Task: estimate the HSE06 on r²SCAN geometries result for an In atom (bonded to 6 O; 3.85 Å from the defect) at an O vacancy holding two H (charge 0; as two H on metals; the missing O was bonded to 1 In, 1 Ga and 1 Zn; nearest metals Zn at 2.6 Å, In at 2.6 Å, Ga at 2.7 Å, Zn at 2.9 Å and Zn at 3.2 Å) in amorphous InGaZnO4 of low density (5.53 g/cm³) (remark: such values missed their lab check, which had only other elements; a learned potential made the glass).
Answer: quadrupole coupling C_Q of ¹¹⁵In -231 MHz